Calculated properties

We ran PBEsol on orthorhombic PbHg$_{4}$SeTe$_{4}$ [Imm2] and found that its formation energy is -0.15 eV/atom. We ran r²SCAN on orthorhombic TiCo$_{3}$Ni$_{2}$ [Amm2] (remark: doubtful) and found that its formation energy is -0.03 eV/atom. We ran PET-MAD-S 1.6 (machine-learned potential) on cubic ordered Sr$_{0.25}$Ca$_{0.75}$Po [Pm$\bar{3}$m] and found that its volume is 35.9 Å³/atom. When orthorhombic Ga$_{4}$As$_{3}$Bi [Amm2] (Pm configuration) is calculated with GFN1-xTB (tight binding), the energy relative to the Amm2 order is 0.001 meV/atom. When Sn5STe4 [R3m] (+3% biaxial strain in the (11-20) plane) is calculated with PBEsol, the volume is 30.6 Å³/atom. When monoclinic C$_{8}$H$_{8}$I$_{4}$ [P2$_{1}$/c] (in the C$_{8}$H$_{8}$Br$_{4}$ lattice) is calculated with PBEsol+D3, the electron effective mass is 1.77 m_e. When monoclinic Se$_{2}$Br [C2/m] is calculated with rev-vdW-DF2, the formation energy is -0.16 eV/atom. When YZnSbO [P4/nmm] is calculated with LAK (remark: doubtful: it includes the strain energy of another functional's geometry), the formation energy is -1.83 eV/atom. We ran PET-OMat-S+D3(BJ) (machine-learned potential) on tetragonal ordered Ga$_{2}$CS$_{0.5}$Se$_{0.5}$ [I$\bar{4}$] and found that its lowest optical phonon at the zone centre (negative if imaginary) is 103.4 cm⁻¹. We ran PBEsol on tetragonal Ru$_{2}$Al$_{3}$ [I4/mmm] (-1.5% (001) biaxial strain) and found that its computed band gap is 0.00 eV. When Pb10SSeTe8 [C2/m] is calculated with SOGGA11, the computed band gap is 0.25 eV. We ran r2SCAN+D3(BJ) on trigonal MgSnBr$_{6}$ [P312] and found that its volume is 27.7 Å³/atom. When hexagonal TiPtSn [P6$_{3}$/mmc] is calculated with PET-MAD-S 1.6 (machine-learned potential), the bulk modulus is 152 GPa. When monoclinic Ba$_{2}$C$_{2}$Cl [C2/c] is calculated with r²SCAN, the density is 4.191 g/cm³, the mean distance to the nearest neighbour is 2.267 Å, the lattice constant a is 15.43 Å, the lattice constant b is 4.579 Å, the lattice constant c is 7.673 Å and the β of the conventional cell is 102.4 °. We ran MACE-MPA-0 (machine-learned potential) on tetragonal La$_{4}$Ga$_{2}$O [I4/mmm] and found that its bulk modulus is 63 GPa. We ran LDA on monoclinic VPtS$_{4}$ [Cm] (120° spin spiral) and found that its largest spin moment on one atom is 0.275 μB and its energy relative to the parallel start is 7.230 meV per V atom.